DFT results

Formula; System; Functional; Remark; Barrier to reach the tetragonal phase [meV per formula unit]
Al-substituted polar orthorhombic Hf0.75Zr0.25O2 with Al on 12.5% of cation sites and 3.12% of the O sites vacant to compensate it; zero stress, one Hf21Zr7Al4O62 SQS supercell, coherent switching path through the t-phase; HSE06 on r²SCAN+rVV10 geometries; "not checked against measurements; the tetragonal structure is distorted; the reversed state isn't stable"; 13.1
Gd-substituted polar orthorhombic Hf0.5Zr0.5O2 with Gd on 12.5% of cation sites and 3.12% of the O sites vacant to compensate it; (001) thin film, in-plane biaxial strain -2%, one Hf14Zr14Gd4O62 quasirandom supercell, homogeneous ferroelectric switching with the path passing through the tetragonal polymorph; HSE06 on r²SCAN+rVV10 geometries; "not checked against measurements; the tetragonal structure is distorted; the reversed state isn't stable"; 21.8
Al:ZrO2 (polar Pca2_1, 12.5% cation substitution, dopants clustered on adjacent sites, compensating vacancies on 3.12% of O sites); zero stress, Zr28Al4O62 supercell, homogeneous polarization switching via the tetragonal phase; r²SCAN+rVV10; "not checked against measurements; the tetragonal structure is distorted; the reversed state isn't stable"; 14.9